Calculated properties

[r2SCAN meta-GGA] strontium zinc silicide SrZnSi [P63/mmc], (10-11)-oriented surface, terminated by half a layer of Sr, with Zn beneath: isotropic surface stress f (tensile positive) = 0.1 N/m
[r2SCAN meta-GGA] LaRhGe2 [Cmcm], (010) surface, ending in Ge over La: isotropic surface stress f (tensile positive) = 0.0 N/m
[r2SCAN meta-GGA] Si3C (100) [P-4m2], terminated by half a layer of SiC, with 2 Si beneath: isotropic surface stress f (tensile positive) = 3.8 N/m
[r2SCAN meta-GGA] zirconium silicide Zr3Si [P42/n], (001)-oriented surface, Zr-terminated, with Zr and ZrSi beneath: isotropic surface stress f (tensile positive) = 1.7 N/m
[r2SCAN meta-GGA] K2Pb(OH)6 (0001) [R-3], terminated by 3 H, with 3 O beneath: isotropic surface stress f (tensile positive) = 0.2 N/m
[r2SCAN meta-GGA] Ba2CaMoO6 [Fm-3m], (111) surface, ending in half a plane of Ca over Ba: isotropic surface stress f (tensile positive) = 0.8 N/m
[r2SCAN meta-GGA] Ti3C2N (010) [Immm], Ti3C2N-terminated, with Ti3C2N beneath: isotropic surface stress f (tensile positive) = 3.4 N/m
[r2SCAN meta-GGA] erbium platinum silicide ErPt2Si2 [I4/mmm], (101)-oriented surface, terminated by half a layer of Er, with Pt beneath: isotropic surface stress f (tensile positive) = 1.2 N/m
[r2SCAN meta-GGA] intermetallic BaSn (010) [Cmcm], Ba-terminated, with Sn beneath: isotropic surface stress f (tensile positive) = 0.5 N/m
[r2SCAN meta-GGA] NiSi2P3 (010) [Imm2], SiP-terminated, with NiP beneath: isotropic surface stress f (tensile positive) = 3.8 N/m
[r2SCAN meta-GGA] CsLa(SO4)2 (100) [P21/c], Cs-terminated, with 2 O beneath: isotropic surface stress f (tensile positive) = 0.1 N/m
[r2SCAN meta-GGA] NP-LaPdSn (001), La-terminated, with PdSn beneath: isotropic surface stress f (tensile positive) = 1.7 N/m